Calculated properties

Formula & Symmetry & Case & Functional & Remark & Result \\
\hline
La3MnGaSe7 & P63 & - & r2SCAN+rVV10 & without LO-TO splitting & highest-frequency Γ mode without LO–TO splitting 269 1/cm \\
Sr2CrO3Br & P4/nmm & at 300 K & r2SCAN+U+rVV10 & - & cubic-to-harmonic force ratio in percent at classical thermal displacements 16; percentage of the inverse lifetime of heat-carrying phonons due to four-phonon collisions 8; percentage contribution of tunneling to thermal conductivity 5 \\
Cl$_{2}$Fe$_{2}$O$_{4}$Sr$_{3}$ & I4/mmm & - & r2SCAN+U & without LO-TO splitting & highest-frequency Γ mode without LO–TO splitting 521 1/cm \\
AgMgVO4 & I-4 & - & r²SCAN & signs depend on the cell's orientation & second-harmonic generation coefficient d31 5.85 pm/V; second-harmonic generation coefficient d14 -4.12 pm/V \\